Computed values

Compound	System	Method	Remark	Adsorbate net charge from Bader analysis [e]	Vacuum level shift upon adsorption [eV]	Modulus of the adsorbate's Hirshfeld-projected spin magnetic moment [μB]
Ru(acac)3 adsorbed on Si0.5Ge0.5(100)-(2×1), with one H on each dimer atom	coverage 0.41 × 10¹⁴ cm⁻², molecular state	r2SCAN+rVV10	one random arrangement of the alloy	-0.04	-0.21	1.00
NH2 adsorbed on fluorinated bixbyite Y2O3(111) with 9.3 F per nm²	coverage 0.52 × 10¹⁴ cm⁻², molecular state	r2SCAN+rVV10	one of several forms of this termination	0.05	-0.45	0.94